Computed values

| crystal | system | method | remark | result |
|---|---|---|---|---|
| α-quartz SiO2(0001) with 9.7 geminal silanols per nm² | N atom (in C8H25N4Zr; bonded to 2 C and Zr; one of 3 alike) of reacted Zr(NMe2)4 (turned into C8H25N4Zr (with H from the slab, on O)), coverage 0.70 per nm² | HSE06 ΔSCF on r2SCAN+rVV10 geometries | not checked against measurements; other products may be lower | N 1s XPS chemical shift referenced to nitrogen bonded to 2 C and Zr in gaseous tetrakis(dimethylamido)zirconium(IV) -0.24 eV |
| β-Si3N4 | Au_i, charge +1, atom: N with 3 Si at 1.77 to 1.78 Å and 1 Au at 2.37 Å, 2.4 Å from the defect | r2SCAN ΔSCF | such values missed their lab check | N 1s core-level shift relative to the same site in the perfect crystal 0.90 eV; N 1s core-level binding energy shift relative to the average over N sites in the perfect crystal 1.00 eV; initial-state contribution to the N 1s core-level shift relative to the same site in the perfect crystal 1.34 eV; final-state relaxation contribution to the N 1s BE shift from the perfect-lattice value at the same site -0.44 eV |